At the PET-MAD-S 1.6+D3(BJ) (machine-learned potential) level, HgTe (F-43m) (+2.4% equibiaxial strain in (001), other strain components zero) shows a total energy per atom referenced to zero strain of 9.945 meV per atom and an average of the two in-plane principal stresses (tension taken as positive) of 1.817 GPa.